Calculated properties

RaAu in Pm-3m, wavelength: 633, thickness: 10 by PBEsol, for the best-conducting or the mean polarisation (remark: above a zero of ε1 at 2.46 eV that is too damped to count) => lowest plasmon energy ħω_p (highest-conductivity or averaged polarization) 8.55 eV
strontium metavanadate in C2/m by r²SCAN+rVV10 => dn_avg/dP 37.59 10⁻³ per GPa, largest longitudinal-mode acousto-optic figure of merit 69.95 10⁻¹⁵ s³/kg, largest Brillouin scattering figure of merit n⁷p²/ρv 782.4 10⁻⁹ m² s/kg
ordered Mg<sub>0.5</sub>Zn<sub>0.5</sub>As<sub>2</sub> in F222 by HSE06 => calculated bandgap energy 1.76 eV
BaOsO3 in Pm-3m by r2SCAN => density ρ 9.54 g/cm3, E<sub>hull</sub> (compound itself excluded from the hull) 92 meV per atom, cohesion energy 5.64 eV atom⁻¹, DOS(E<sub>F</sub>) 0.31 per eV per atom
TaAu<sub>2</sub> in P6/mmm by r2SCAN => volume 17.1 Å³ per atom
TiSiTe in I4/mmm by r²SCAN+rVV10 => E<sub>f</sub> -0.60 eV atom⁻¹
ScCl2 in P-3m1 by PBEsol => volume 23.1 Å³ per atom
Dy<sub>2</sub>ZrS<sub>4</sub> in Cmmm by PBEsol => B<sub>0</sub> 78 GPa
CaSn<sub>3</sub>GeTe<sub>5</sub> in Cm by r²SCAN+rVV10 => density ρ 5.93 g/cm3, E<sub>hull</sub> (compound itself excluded from the hull) 45 meV per atom, cohesion energy 3.44 eV atom⁻¹
SrAlSiH in P3m1 by r²SCAN+rVV10 => volume 18.9 Å³ per atom
LaScO2S in Amm2 by r2SCAN => volume 17.3 Å³ per atom
LaPdIn in P-62m by anisotropic Eliashberg theory in r²SCAN => T<sub>c</sub> (anisotropic Eliashberg, r2SCAN) 7.9 K
MgPt2Zn in P4/mmm by PBEsol => resistivity of a square wire of width 8 nm at 300 K 14.3 uOhm cm
SrTl<sub>4</sub> in I4/m by r2SCAN => volume 30.5 Å³ per atom
Rb<sub>3</sub>TlF<sub>6</sub> in R-3 by r²SCAN, of the electrons alone, at long wavelengths => index of refraction 1.453, n<sub>max</sub> − n<sub>min</sub> 0.004
strontium nitride fluoride in R-3m by r²SCAN+rVV10 => volume 18.5 Å³ per atom
cesium disulfate in C2 by r2SCAN => volume 19.9 Å³ per atom
ordered In<sub>0.5</sub>Al<sub>0.5</sub>PS<sub>4</sub> in P222 by optB86b-vdW => magnetic moment 0.00 μB/atom
Ba<sub>2</sub>IrC<sub>2</sub> in P-3m1, wavelength: 633, thickness: 10 by PBE => C*<sub>ab</sub> 1, solar-weighted absorptance of a planar surface 62 %, luminous transmittance T<sub>lum</sub> at a film thickness of 10 nm 46 %, hyperbolic bandwidth 0.00 eV
PbB2O3F2 in P31m by r²SCAN, of the electrons alone, at long wavelengths => index of refraction 1.800, n<sub>max</sub> − n<sub>min</sub> 0.007
SrMgSi in P4/nmm by a sum over the Fermi surface (r²SCAN on LDA's structure, without spin-orbit coupling) => transport spin polarization (negative if minority spins dominate) 0.0 %
palladium selenate in C2/c by r²SCAN+rVV10 => magnetic moment 0.00 μB/atom
CsKPtP<sub>2</sub> in Cmcm by r2SCAN => high-frequency relative permittivity 7.18
Y<sub>2</sub>AsS in R-3m by r2SCAN => volume 22.9 Å³ per atom